DFT results

With r2SCAN meta-GGA, we obtain for La2FeN3 (lanthanum iron nitride) (space group Immm, no. 71) a magnetic moment of 0.00 μB/atom.
Calculations on La3MnGa5O14 (space group P321) with r2SCAN+U yield a magnetic moment of 0.00 μB/atom.